First-principles data

- SiO₂ (α-cristobalite) (101) having 4.9 F per nm², with HF added at 4.9 per nm², recoil ejection of H from the surface, kick along the outward normal to the H atom and not to its ligands, which has 1 H-F bond to the surface or its ligands and lies 1.16 Å below the highest atom, 1.63 nm² cell at 0 K, one trajectory after a recoil of 7.445 eV: r2SCAN molecular dynamics off-normal flight angle at the point of H escape 72 degrees, kinetic energy of H parallel to the surface at the moment of escape 0.55 eV, kinetic energy in the slab upon escape of the hydrogen atom 0.34 eV, largest displacement of any substrate atom when the hydrogen atom breaks free of the surface 0.45 Å